{"compound": "gaseous SnH3(NH2)", "system": "name: amidotrihydridotin", "method": "ωB97X-D3(BJ)", "zero-point energy correction [eV]": 1.246, "lowest harmonic vibrational frequency [1/cm]": 128, "highest harmonic frequency ω_max [1/cm]": 3649}
{"compound": "gaseous ZnCl2(NCMe)⁻", "system": "doublet, in loosely held pieces, anion of: (acetonitrile)dichlorozinc", "method": "ωB97X-D3(BJ)", "zero-point energy correction [eV]": 1.307}